DFT results

PBEsol predicts that Si: silicon with 3 O and 1 H added, in charge state +1, structure 23d2fc has an E − E$_{initial}$ of -0.87 eV.
PBEsol predicts that HfO2: monoclinic HfO2 with 1 C and 4 H added, in charge state +2, structure a6df62 has an E − E$_{initial}$ of -0.64 eV.
PBEsol predicts that SiC: 4H-SiC with 1 B, 2 C and 1 N added, and 1 Si removed, in charge state +1, structure e28de1 has an E − E$_{initial}$ of -2.35 eV.
PBEsol predicts that TiN: the TiN(001) surface with 1 Cl and 2 H added, and 1 N removed, structure 0fa30d has an E − E$_{initial}$ of -0.39 eV.